DFT results

Within r2SCAN+D3(BJ)-ATM, the Bi_Pt defect (next to 6 Te) in Pt2Te3 [C2/m, #12] (1 out of 12) is found to have an electronic DOS in a window of about ±0.4 eV centered on the Fermi energy of 0.366 states/eV per atom.
Within HSE06, the Pb_Sb defect in Y6FeSb2 [P-62m, #189] (1 out of 6) (remark: doubtful: the cells may be in different spin or electronic states, so their differences needn't come from the stated change) is found to have an electronic DOS in a window of about ±0.4 eV centered on the Fermi energy of 0.501 states/eV per atom, a spin polarization near the Fermi level of 1.93 %, a net spin magnetic moment per cell of 6.677 μB and a maximum site-projected spin moment of 3.242 μB.
The Br_Se defect (next to 1 Mo and 2 Re) in a sheet of TaMoReSe6 (1 out of 18) was studied in HSE06, where its lattice parameter a equals 3.336 angstrom, its cell length b equals 17.16 angstrom, its thickness d from the bottommost to the topmost atom equals 3.352 angstrom, its doped-site bond distance d_avg, averaged over the 3 nearest neighbours equals 2.582 angstrom and its relative variation of the area per atom equals 0.911 %.
Ba2Sr3Ca [Amm2] was studied in PET-OMAD-S (machine-learned potential), where its compression modulus equals 11 GPa.
Experimentally, Ni0.75Pt0.25 (alloy) has a saturation moment per atom of 0.44 μB. Within r²SCAN, PtNi3 [R-3m] is found to have a net magnetization of 0.7 μ_B/atom.
the (11-20) Ge5SSe3Te surface [R3m, #160] (d_slab = 7.9 Å) was studied in PBEsol, where its E_surf equals 0.3 J/m2.
As measured, TiO2 (phase not stated) has a formation enthalpy of -938.7 kJ/mol (298 K). Within MACE-MPA-0 (machine-learned potential), baddeleyite-type titanium dioxide is found to have a heat of formation of -3.1 eV per atom.
V substituting for Nb (site 1 of 2) in NbSe2 [P63/mmc] (1 in 12) was studied in rVV10, where its lattice parameter a equals 3.511 angstrom, its c lattice constant equals 25.22 angstrom, its doped-site bond distance d_avg, averaged over the 6 nearest neighbours equals 2.566 angstrom and its relative change in volume per atom equals -0.254 %.